First-principles data

With PBE0-D3(BJ), we obtain for gaseous Mn(nacnac)2 (nacnac: N,N'-dimethyl-2,4-pentanediiminato) an electric dipole moment of 0.00 D, an E_HOMO of -4.62 eV, a calculated energy difference between the LUMO and the HOMO of 3.78 eV, a vibrational zero-point energy of 1013.9 kJ/mol, a S° at T = 298 K of 686 J/(mol K) and a calculated harmonic wavenumber of the strongest IR absorption band of 1544 cm^-1.
Calculations on an O atom (neighbours Zn at 1.94 Å (which has 4 O), In at 2.13 Å (5 O), In at 2.27 Å (4 O), In at 2.38 Å (5 O); 3.78 Å from the defect) at an O vacancy (charge 0; the missing O was bonded to 2 In and 1 Ga; nearest metals In at 2.0 Å, In at 2.4 Å, Ga at 2.6 Å, Zn at 3.1 Å and In at 3.8 Å) in a-InGaZnO (In:Ga:Zn = 1:1:2) (1 eV line broadening, absolute energy scale set by the measured peak of ZnO) with LAK with a full core hole on r2SCAN geometries (remark: such values missed their lab check; a learned potential made the glass) yield an O K-edge onset energy (σ = 0.25 Mb) of 531.11 eV, a spectral centroid Ec of the oxygen K-edge absorption in the range 528 to 548 eV of 538.10 eV, a X-ray absorption peak energy Ep (O K edge, 1st of 3 peaks) of 532.6 eV, an O K-edge XAS peak position (peak 2 of 3) of 534.3 eV and an oxygen K-edge NEXAFS peak position (3rd peak out of 3) of 537.5 eV.